Task: estimate the DFT-r2SCAN result for CrInCdS4 (space group Imma).
Answer: shear modulus μ 30 GPa and Young's modulus E 80 GPa

Q: What does DFT-r2SCAN give for cubic perovskite Rh3YB (remark: the magnetic order is undecided)?
A: The magnetic moment per atom is 0.11 μB/atom.

Q: What does DFT-r2SCAN give for thallium(I) tungstate (space group C2)?
A: The atomic volume is 19.7 Å³ per atom.

Task: estimate the DFT-r2SCAN result for GaSr2O4 (space group I4/mmm).
Answer: atomic volume 13.6 Å³ per atom

Task: estimate the HSE06+D3 result for WN16S15F48 (space group Cm).
Answer: calculated band gap including spin-orbit coupling 5.49 eV, D_calc 2.37 g/cc and ΔE vs. competing phases 492 meV per atom

Task: estimate the DD-r²SCANH with spin-orbit coupling result for Ga2CuAsS2 (space group I-4m2).
Answer: calculated Eg 1.06 eV

Task: estimate the r²SCAN+rVV10 result for a (201)-oriented surface of NbCu3Te2Se2 (space group Cmm2) (remark: may be polar).
Answer: specific surface energy 0.74 J m⁻²

Q: What does r²SCAN+rVV10 give for chalcopyrite cadmium silicon phosphide?
A: The atomic volume is 21.0 Å³ per atom.

Q: What does DFT-r2SCAN give for In3Rh2 (space group P-3m1)?
A: The atomic volume is 19.2 Å³ per atom.

Q: What does DFT-r2SCAN give for InCu2Hf2 (space group P42/mnm)?
A: The E_form is -0.28 eV atom⁻¹.

Task: estimate the DFT-r2SCAN result for BiYGeO5 (space group Pbca).
Answer: D_calc 6.62 g/cc, ΔE vs. competing phases -29 meV per atom and cohesive energy of the solid 5.46 eV atom⁻¹

Q: What does DFT-r2SCAN give for lanthanum calcium borate (space group C2)?
A: The D_calc is 3.66 g/cc, the ΔE vs. competing phases is -12 meV per atom and the cohesive energy of the solid is 6.86 eV atom⁻¹.
As measured, it has a density of 3.665 g/cm³ (single crystal, calculated from X-ray cell).